DFT results

* LiMgPdHg(110) in F-43m, 6.9 Å thick: DFT-PBE work function 3.92 eV